{"formula": "vanadium niobium oxide (VNbO₄)", "sg": "Pc, #7", "xc": "DFT (r2SCAN)", "average DOS within approximately ±0.4 eV of the Fermi level [states/eV per atom]": 0.245, "degree of spin polarisation around EF [%]": 89.98, "maximum spin magnetic moment on a single atom [μ_B]": 1.727}
{"formula": "tin platinum tungsten sulfide (SnPt₂WS₈)", "sg": "Cm, #8", "xc": "DFT-LDA", "remark": "doubtful: the average over energy may be far from the value at the Fermi level itself, and can even change the other way", "average DOS within approximately ±0.4 eV of the Fermi level [states/eV per atom]": 0.278}
{"formula": "B2 MnAu", "xc": "DFT (PBE)", "average DOS within approximately ±0.4 eV of the Fermi level [states/eV per atom]": 0.585, "maximum spin magnetic moment on a single atom [μ_B]": 3.794, "lab value": "MnAu (distorted CsCl type, P4/mmm): ordered moment = 3.5 μB (for Mn)"}
{"formula": "hafnium zirconium niobium oxide (Hf₂ZrNbO₈)", "sg": "Pmm2, #25", "xc": "WC", "remark": "doubtful", "average DOS within approximately ±0.4 eV of the Fermi level [states/eV per atom]": 0.258}